Computed values

Calculations on an O atom (bonded to 3 In; 2.69 Å from the defect) at an O vacancy (charge 0; the missing O was bonded to 4 In; nearest metals In at 1.8 Å, In at 2.2 Å, In at 2.3 Å, In at 2.5 Å and In at 3.7 Å) in In-Ga-Zn oxide (amorphous, 5:1:3 metal atomic ratio) with LAK on r²SCAN geometries (remark: such values missed their lab check; a learned potential made the glass) yield a ¹⁷O quadrupole coupling C_Q (eQV_zz/h) of 4.81 MHz.

Calculations on magnesium replacing silicon (MgSi) in sinoite (disilicon dinitride oxide) (growth conditions chosen to minimise the dopant's formation energy, chemical potentials of -2.26 eV (Mg) and -1.6 eV (Si) referenced to the elements) with r²SCAN with HSE06 band edges + a polaron self-interaction correction (remark: not checked against measurements) yield an E_f(q = -1, EF = E_VBM) of 7.27 eV.

Calculations on a surface O atom (bonded to Si, and to Al of the adsorbate; 0.3 Å below the adsorbate-free surface's top heavy atom) beside the adsorbed product of the step O-AlMe(OiPr)* + O3 → O-Al(OiPr)(CH2-OOOH)* (earlier: AlMe2(OiPr) monomer binds at O-H and loses Me as CH4) on α-cristobalite SiO₂(101) with 4.9 Q³ silanols/nm² (surface coverage 0.61 nm⁻²) with PBEsol ΔSCF on r²SCAN+rVV10 geometries (remark: its lab check passed, but had no case like this; the product may have lower forms) yield an O 1s binding energy (referenced to the vacuum level of the adsorbate-free surface, calibrated to one measured line) of 536.95 eV and an O 1s BE shift from the substrate signal of -0.99 eV.

With LDA, we obtain for the polar Pca2₁ phase of Hf₀.₅Zr₀.₅O₂ with 6.25 cat.% Te (σ = 0, single SQS configuration, Hf₁₅Zr₁₅Te₂O₆₄) (remark: not checked against measurements) a bulk modulus (Voigt–Reuss–Hill average) of 224 GPa and a Hill shear modulus, GH of 110 GPa.

With rev-vdW-DF2, we obtain for CH2CHCHCH adsorbed on Si-terminated C54-TiSi2(111) (remark: the surface itself rearranges) a net adsorbate charge (Bader partitioning of the electron density) of -1.77 e, an adsorption-induced work function change at a coverage of one adsorbate per 1.36 nm² of -0.30 eV and a highest harmonic vibrational frequency of the adsorbate of 3071 cm^-1.

With HSE06, we obtain for the nitrogen-fluorine pair (N(C)–Fᵢ) in 4H-silicon carbide in No. 186 (4H polytype, charge +1, spin 1/2, on the quasi-cubic site of C, about Cs symmetry, nucleus: C with 4 Si at 1.87 to 1.91 Å, 2.55 Å from the atom with the most spin, mean of 2 alike) (remark: this charge is never the stable one) a carbon-13 contact hyperfine coupling of 25.1 MHz, a ¹³C anisotropic hyperfine parameter b (A∥ = a + 2b) of 8.16 MHz, a N↑ − N↓ in the atom's Voronoi cell of 0.072 electrons, a Ns↑ − Ns↓ in the atom's PAW sphere of 0.005 electrons and a p-projected spin magnetization within the atom's PAW sphere of 0.043 electrons.

Calculations on the first transition structure in the reaction where H₃PO₄ cleaves the Si–N bond of Si(NH₂)₃–NHSiH₃ (a molecular model of silicon nitride) in water (3 further explicit waters, etchant at 1 mol/L, associative path; at this point: Si-O forms) with B3LYP-D4/C-PCM yield an interatomic distance r(Si-N) for the bond to the departing group of 1.708 Å, a magnitude of the imaginary frequency ν‡ of 81 cm^-1, a silicon–oxygen separation along the forming bond of 2.310 Å and a ∠(incoming group···central atom–leaving group) of 76 degrees.

Calculations on the reaction 6 AlH3(N(CH3)3)(g) + 1/2 [ScBr3]2(g) → Al3Sc(s) + 3 AlBr(g) + 6 N(CH3)3(g) + 9 H2(g) with ωB97M-V with measured sublimation enthalpies and rev-vdW-DF2's formation energy of the solid (remark: this method missed its lab check) yield a heat of reaction at 298 K (ΔH) of 5.15 eV.